Computed values

TeAsI [P2$_{1}$/m], +1.2% equibiaxial strain in (100) / GW (G0W0 from r2SCAN) / calculated band gap 1.43 eV
MnIrO$_{4}$ [Pmc2$_{1}$] / PBEsol+DMFT / calculated band gap 0.00 eV
Mg2ZrCrN4 [P2/m] / HSE06 / calculated band gap 0.00 eV
Mo$_{2}$TiPtSe$_{8}$ [P2/m], at 2 GPa / vdW-DF-cx / calculated band gap 0.00 eV
Rb$_{2}$PbCl$_{4}$ [C2/m] / HSE06 / calculated band gap 4.33 eV
Ag$_{3}$Sn [P6$_{3}$/mmc] / HSE06 / calculated band gap 0.00 eV; vs measured: Ag3Sn (Pmmn): band gap = 0 eV (a metal, no gap)
Ta$_{3}$Co$_{4}$Ge$_{2}$Si$_{2}$ [Immm], in the unit cell of Zr$_{3}$Co$_{4}$Ge$_{2}$Si$_{2}$ / PBEsol / calculated band gap 0.00 eV
Pb$_{6}$Se$_{5}$Te [C2/m], at 2 GPa / revM06 / calculated band gap 2.04 eV
PtCo$_{3}$Al$_{4}$ [P4/mmm], -0.75% axial strain in the [110] direction / LDA / calculated band gap 0.00 eV
Sr$_{2}$ZrAu$_{3}$Sb$_{4}$ [P$\bar{4}$m2] / HSE06 / calculated band gap 0.00 eV
LuSb2O4Cl [P4/mmm] / PBEsol / calculated band gap 0.74 eV
TiNi$_{2}$Si$_{6}$ [Immm], +1% equibiaxial strain in (010) / r²SCAN / calculated band gap 0.00 eV